First-principles data

According to DFT-PBEsol, a (101)-cut slab of Ga2Ni2Sr (slab thickness of about 12 Å, surface indexed in the ordered cell) has a work function φ of 4.18 eV. At the DFT-PBEsol level, the (001) surface of Ni5Cu4 (I4/mmm) (5.2 Å film) shows a work function φ of 4.95 eV. At the r²SCAN+rVV10 level, the (110) surface of Ti2WRh (P4/mmm) (6.6 Å film) shows a work function φ of 4.62 eV. According to DFT-HSE06, an AuBaSiZn2(100) slab (No. 107) (6.6-Å-thick slab) has a work function φ of 3.48 eV.